formula, case, theory, remark, ¹⁷O NMR quadrupolar coupling parameter C_Q [MHz]
InGaZnO4 in a low-density amorphous state at 5.24 g/cm³, "O atom (bonded to 1 In and 3 Zn; 3.34 Å from the defect) at an O vacancy holding one H (charge +1; as H on metal; the missing O was bonded to 2 Ga and 1 Zn; nearest metals Ga at 1.8 Å, Ga at 1.9 Å, Zn at 2.6 Å, Zn at 3.0 Å and Zn at 3.2 Å)", LAK on r2SCAN geometries, such values missed their lab check; a learned potential made the glass, -1.79